Calculated properties

At the r2SCAN meta-GGA level, the point defect Ti_{Al} in luzonite AlGa3As4 (P-43m) (ordered alloy) shows a Bader charge of the Ti atom (defect charge +1) of 1.56 e, a Bader charge of the Ti atom (defect charge 0) of 1.47 e and a Bader charge of the Ti atom (defect charge -1) of 1.28 e.